First-principles data

compound, space group, system, functional, result
CaNi2In2, I4/mmm, "(100) surface, 8.6 Å film", v2-sregTM, density of states within about 0.2 eV of the Fermi level 0.675 states/eV per atom
thenardite-type Cd2SiO4, -, "(001)-oriented surface, 8.9 Å thick film", r²SCAN, surface energy 0.97 J/m²
TaRh2, -, "thin film exposing the (001) face, thickness ≈ 12 Å, Ir substituted for the outermost Rh", PBEsol, mean distance to the nearest neighbour 2.578 Å; height between the outermost atoms 10.75 Å; distance from a replaced site to the nearest atom of the rest of the film 2.499 Å
TlAu3O6, C2/m, "two-dimensional crystal, 2L", rVV10, cleavage energy 0.60 J/m²